Calculations on the reaction SiCl3* + H* → SiCl2* + HCl(g) (elimination from an adsorbed fragment; the group's Cl leaves with the other site's H, and its Si atom bonds to that site) at the two atoms of one dimer (Si-SiCl3 and Si-H) on otherwise H-covered Si(001)-2×1 (2.36 nm² cell) with transition-state theory on ωB97M-V//r2SCAN+rVV10 (remark: not checked against measurements) yield a log10 of the rate constant in s⁻¹ at 400 °C of -10.9, a log10 of the rate constant in s⁻¹ at 600 °C of -5.3, a log10 of the rate constant in s⁻¹ at 800 °C of -1.7 and a log10 of the rate constant in s⁻¹ at 1000 °C of 0.7. With transition-state theory on HSE06-D3(BJ)//r2SCAN+rVV10, we obtain for the reaction Cl* + H* → HCl(g) (recombinative desorption) at two bonded surface atoms (Si-Cl and Ge-H) on H-covered Si(110) surface, apart from the reacting sites (cell cross-section 1.25 nm² parallel to the surface) (remark: r2SCAN+rVV10 missed its lab check on barriers; the products lie above the transition state) a log10 of the rate constant in s⁻¹ at 400 °C of -4.3, a log10 of the rate constant in s⁻¹ at 600 °C of -0.2, a log10 of the rate constant in s⁻¹ at 800 °C of 2.4 and a log10 of the rate constant in s⁻¹ at 1000 °C of 4.1. Calculations on the reaction O-H* + O-Mg(C5H5)* → (O)2Mg* + CpH (later ligand exchange; following O-H* + MgCp2 → O-Mg(C5H5)* + CpH; the grafted Mg is bonded to one O and one OH of the surface) on amorphous SiO2 with a surface OH concentration of 4.1 per nm² (cell cross-section 1.45 nm² parallel to the surface) with transition-state theory on ωB97M-V//r2SCAN+rVV10 (remark: r2SCAN+rVV10 missed its lab check on barriers; one patch of a glass that a learned potential made; the products lie above the transition state) yield a log10 of the rate constant in s⁻¹ at 100 °C of 4.2, a log10 of the rate constant in s⁻¹ at 200 °C of 6.0, a log10 of the rate constant in s⁻¹ at 300 °C of 7.2 and a log10 of the rate constant in s⁻¹ at 400 °C of 8.0. With transition-state theory on ωB97M-V//r2SCAN+rVV10, we obtain for the reaction O-H* + BCl3 → O-BCl2* + HCl (first ligand exchange) on Ge(100)-(2×1), with one OH and one H on each dimer, and every OH on the same side of the row (1.28 nm² cell) (remark: r2SCAN+rVV10 missed its lab check on barriers) a log10[k(100 °C)/s⁻¹], starting from the adsorbed state of 0.4, a log10[k(200 °C)/s⁻¹], starting from the adsorbed state of 3.2, a log10[k(300 °C)/s⁻¹], starting from the adsorbed state of 5.0 and a log10[k(400 °C)/s⁻¹], starting from the adsorbed state of 6.3. Calculations on the etch step (*C)3SiH + H2O(g) + H2O(g) → (*C)3Si(OH) + H2(g) + H2O(g) (H2O replacing H, with a second H2O as the proton's relay) on H-terminated 4H-SiC(0001) (one H per surface Si atom) (computational cell spanning 0.98 nm² in the surface plane) with transition-state theory on HSE06-D3(BJ)//r2SCAN+rVV10 (remark: r2SCAN+rVV10 missed its lab check on barriers; on the hexagonally stacked one of this polytype's two terraces) yield a log base 10 of the per-second reaction rate constant of the adsorbed species at 25 °C of -11.9, a log base 10 of the per-second reaction rate constant of the adsorbed species at 250 °C of -3.3 and a log base 10 of the per-second reaction rate constant of the adsorbed species at 600 °C of 1.2. With transition-state theory on rev-vdW-DF2//r2SCAN+rVV10, we obtain for the reaction H* + H* → H2(g) (recombinative desorption) at neighbouring atoms of two dimers in one row (Ge-H and Ge-H) on otherwise adsorbate-free Si0.75Ge0.25(001) 2×1 surface, epitaxially strained to Si (−1.0%) (cell cross-section 2.36 nm² parallel to the surface) (remark: r2SCAN+rVV10 missed its lab check on barriers; one random arrangement of the alloy) a log10 of the rate constant in s⁻¹ at 400 °C of 4.8, a log10 of the rate constant in s⁻¹ at 600 °C of 6.8, a log10 of the rate constant in s⁻¹ at 800 °C of 8.0 and a log10 of the rate constant in s⁻¹ at 1000 °C of 8.9. Calculations on the reaction N-H* + Ru(EtCp)2 → N-Ru(EtCp)* + EtCpH (first ligand exchange) on β-Si3N4(0001) with 6.0 NH2 and 6.0 NH per nm² (1.50 nm² cell) with transition-state theory on ωB97M-V//r2SCAN+rVV10 (remark: r2SCAN+rVV10 missed its lab check on barriers) yield a log10[k(100 °C)/s⁻¹], starting from the adsorbed state of -31.5, a log10[k(200 °C)/s⁻¹], starting from the adsorbed state of -22.2, a log10[k(300 °C)/s⁻¹], starting from the adsorbed state of -16.1 and a log10[k(400 °C)/s⁻¹], starting from the adsorbed state of -11.9. Calculations on the reaction O-H* + SnMe4 → O-SnMe3* + CH4 (first ligand exchange) on hydroxylated ZnO (wurtzite) (0001), 5.6 bridging OH/nm^2 (cell cross-section 1.08 nm² parallel to the surface) with transition-state theory on HSE06-D3(BJ)//r2SCAN+rVV10 (remark: r2SCAN+rVV10 missed its lab check on barriers; the polar slab has an unscreened field) yield a log10[k(100 °C)/s⁻¹], starting from the adsorbed state of 3.1, a log10[k(200 °C)/s⁻¹], starting from the adsorbed state of 5.0, a log10[k(300 °C)/s⁻¹], starting from the adsorbed state of 6.3 and a log10[k(400 °C)/s⁻¹], starting from the adsorbed state of 7.1. With transition-state theory on ωB97M-V//r2SCAN+rVV10, we obtain for the reaction O-ZrCl3* + H2O → O-ZrCl2(OH)* + HCl (co-reactant's ligand exchange; following O-H* + ZrCl4 → O-ZrCl3* + HCl; the grafted Zr is bonded to one O and one OH of the surface) on amorphous InGaZnO4 with 6.9 OH per nm² (1.16 nm² cell) (remark: r2SCAN+rVV10 missed its lab check on barriers; a higher saddle may lie on the way; one patch of a glass that a learned potential made; other bonds change too; the products lie above the transition state; the reference surface relaxed to a lower form) a log10[k(400 °C)/s⁻¹], starting from the adsorbed state of 6.5. With transition-state theory on rev-vdW-DF2//r2SCAN+rVV10, we obtain for the reaction CH3* + H* → CH4(g) (recombinative desorption) at two bonded surface atoms (Ga-CH3 and As-H) on otherwise clean GaAs(111)A-2×2 (cell cross-section 1.66 nm² parallel to the surface) (remark: r2SCAN+rVV10 missed its lab check on barriers; a higher saddle may lie on the way) a log10 of the rate constant in s⁻¹ at 400 °C of 3.3, a log10 of the rate constant in s⁻¹ at 550 °C of 5.1 and a log10 of the rate constant in s⁻¹ at 700 °C of 6.4. With transition-state theory on HSE06-D3(BJ)//r2SCAN+rVV10, we obtain for the reaction GeH3* → GeH2* + H* (decomposition of an adsorbed fragment; the group's H moves to a surface Si atom that is three or more bonds from its site, and its Ge atom bonds to a surface P atom that is two bonds from its site) at the two atoms of one dimer (Si-GeH3 and Si-H) on otherwise clean Si(001)-2×1 with one P atom at the nearest like top-layer site not bonded to the site (cell cross-section 2.36 nm² parallel to the surface) (remark: r2SCAN+rVV10 missed its lab check on barriers; a bare dimer is flat rather than buckled in some state; a spin crossing wasn't calculated; a structure isn't fully relaxed; its electronic state is in doubt) a log10 of the rate constant in s⁻¹ at 400 °C of 7.5, a log10 of the rate constant in s⁻¹ at 600 °C of 8.6, a log10 of the rate constant in s⁻¹ at 800 °C of 9.4 and a log10 of the rate constant in s⁻¹ at 1000 °C of 9.9. With transition-state theory on r2SCAN+rVV10, we obtain for the reaction N-GaMe2* + NH3 → N-GaMe(NH2)* + CH4 (co-reactant's ligand exchange; following N-H* + GaMe3 → N-GaMe2* + CH4; the grafted Ga is bonded to one N and one NH2 of the surface) on GaN (10-10) surface, NH2:Ga = 1:1 and H:N = 1:1 in the top layer, NH2 on Ga and H on N (cell cross-section 0.99 nm² parallel to the surface) (remark: this method missed its lab check on barriers) a log10[k(300 °C)/s⁻¹], starting from the adsorbed state of -3.5 and a log10[k(400 °C)/s⁻¹], starting from the adsorbed state of -1.0. With transition-state theory on HSE06-D3(BJ)//r2SCAN+rVV10, we obtain for the reaction CH3* + H* → CH4(g) (recombinative desorption) at two neighbouring top atoms (Al-CH3 and Ga-H) on H-terminated GaN(0001) apart from the reaction site (75% H coverage of the top-layer atoms, lateral cell area 1.05 nm²) (remark: r2SCAN+rVV10 missed its lab check on barriers) a log10 of the rate constant in s⁻¹ at 700 °C of 1.2, a log10 of the rate constant in s⁻¹ at 900 °C of 3.2 and a log10 of the rate constant in s⁻¹ at 1100 °C of 4.6. With transition-state theory on r2SCAN+rVV10, we obtain for the reaction O-H* + TaCl5 → O-TaCl4* + HCl (first ligand exchange) on hydroxylated α-Al2O3(0001) surface (15.3 bridging OH nm⁻²) (cell cross-section 1.37 nm² parallel to the surface) (remark: this method missed its lab check on barriers; a lower path may exist) a log10[k(100 °C)/s⁻¹], starting from an intermediate of 2.7, a log10[k(200 °C)/s⁻¹], starting from an intermediate of 5.0, a log10[k(300 °C)/s⁻¹], starting from an intermediate of 6.4 and a log10[k(400 °C)/s⁻¹], starting from an intermediate of 7.5. Calculations on the reaction Et* + H* → C2H6 (ligand's removal by adsorbed hydrogen; following C2H6 → Et* + H*) on Mo(110) clean surface (cell cross-section 1.12 nm² parallel to the surface) with transition-state theory on RPBE//r2SCAN+rVV10 (remark: not checked against measurements) yield a log10 of the rate constant in s⁻¹ at 100 °C of -2.4, a log10 of the rate constant in s⁻¹ at 200 °C of 1.1, a log10 of the rate constant in s⁻¹ at 300 °C of 3.4 and a log10 of the rate constant in s⁻¹ at 400 °C of 5.1. With transition-state theory on r2SCAN+rVV10, we obtain for the reaction AsH3(g) → AsH2* + H* (dissociative adsorption; AsH2 goes to the Si atom and H to the Sb atom) at the two atoms of one dimer (bare Si and bare Sb) on clean Si(001)-2x1 (cell cross-section 2.36 nm² parallel to the surface) (remark: this method missed its lab check on barriers; a barrierless path may exist; a lower path may exist; the adsorbed state is at another site) a log10[k(400 °C)/s⁻¹], starting from the adsorbed state of 4.8, a log10[k(600 °C)/s⁻¹], starting from the adsorbed state of 6.7, a log10[k(800 °C)/s⁻¹], starting from the adsorbed state of 8.0 and a log10[k(1000 °C)/s⁻¹], starting from the adsorbed state of 8.9. With transition-state theory on RPBE//r2SCAN+rVV10, we obtain for the reaction O-H* + SiMe3Cl → O-SiMe3* + HCl (first ligand exchange) on hydroxylated (-111) surface of monoclinic HfO2, bearing 2.3 terminal and 2.3 bridging OH groups per square nanometre (cell cross-section 1.31 nm² parallel to the surface) (remark: r2SCAN+rVV10 missed its lab check on barriers; a lower path may exist; the saddle may be that of another motion) a log10[k(100 °C)/s⁻¹], starting from an intermediate of 2.9.